Simulation summary

crystal  method  remark  insulator mass density ρ [g/cc]  high-frequency dielectric constant of the insulator
Al0.6Si0.4O1.03N0.44 on a 4H-SiC substrate  r2SCAN meta-GGA  a learned potential made the glass  2.58  2.73
amorphous Y0.8Hf0.2O0.97N0.42 on 4H-SiC  r2SCAN meta-GGA  a learned potential made the glass  5.86  4.65